HSE06 predicts that Li2CoSi2O6 (Fdd2) has a computed band gap of 5.1 eV.
HSE06 predicts that CaPtNpO6 (P-31c) has a computed band gap of 3.0 eV.